Ga2PAs [Pm] (+2.4% biaxial strain in the (010) plane, other dimensions held) was studied in GLLB-SC, where its CBM effective mass equals 0.08 m₀.